{"compound": "RuIr2NiAl4", "space_group": "P4mm, tetragonal", "system": "(110)-oriented surface, slab thickness = 4.2 Å", "method": "SOGGA", "work function [eV]": 4.91}
{"compound": "CeNbO4", "space_group": "C2/c, monoclinic", "system": "(010)-oriented surface, slab thickness = 16.8 Å", "method": "DFT (PBEsol)", "work function [eV]": 3.91}
{"compound": "TaCoNiAl", "space_group": "F-43m, cubic", "system": "(110)-oriented surface, slab thickness = 8.3 Å", "method": "hybrid DFT (HSE06)", "work function [eV]": 4.47}
{"compound": "Ti3Ga", "system": "film with its surfaces parallel to the (111) planes, ~9 Å thick, outermost Ga replaced by Au", "method": "DFT (LDA)", "remark": "doubtful", "work function [eV]": 4.56}
{"compound": "ZrMo2Se4Te2", "system": "neutral Te vacancy (next to 1 Mo and 2 Zr) in a sheet, 27-atom cell", "method": "hybrid DFT (HSE06)", "remark": "doubtful", "work function [eV]": 5.01}
{"compound": "TlCuF3", "space_group": "I4/mcm, tetragonal", "system": "(100)-oriented surface, slab thickness = 11.9 Å", "method": "DFT (LDA)", "work function [eV]": 6.66}
{"compound": "TaSn2PtSe8", "space_group": "Pm", "system": "sheet, 1 layer", "method": "SOGGA", "work function [eV]": 5.17}
{"compound": "Rh2NiAl", "space_group": "Fm-3m, cubic", "system": "(110)-oriented surface, slab thickness = 10.4 Å", "method": "hybrid DFT (HSE06)", "work function [eV]": 4.57}